Simulation summary

With LAK + defect scattering theory, we obtain for one extra P atom in cubic CoSi (cobalt monosilicide) [P2₁3, #198] (having taken the site of one Si, which it pushed off) (remark: not checked against measurements; only the initial slope, as a whole at.% may add far less; may not be converged with the cell's size; less reliable, as a host atom has left its site) a residual resistivity in the dilute limit of 3880 μΩ cm per at.%. With RPBE + defect scattering theory, we obtain for a complex of a vacancy on the vanadium sublattice and interstitial C in tetragonal Al₃V (vanadium trialuminide) [I4/mmm, #139] (D022 structure) (remark: not checked against measurements; only the initial slope, as a whole at.% may add far less; may not be converged with the cell's size; probably only metastable against splitting into two defects) a residual resistivity in the dilute limit (averaged over directions) of 477 μΩ cm per at.%. With r²SCAN + defect scattering theory, we obtain for a complex of a vacancy on the Al sublattice and interstitial O in cubic Zr₃Al [Pm-3m, #221] (remark: not checked against measurements) a residual resistivity in the dilute limit of 14.4 μΩ cm per at.%. With LAK + defect scattering theory, we obtain for a complex of a vacancy on the Al sublattice and interstitial O in cubic Al₂Sc [Fd-3m, #227] (remark: not checked against measurements) a residual resistivity in the dilute limit of 35.2 μΩ cm per at.%.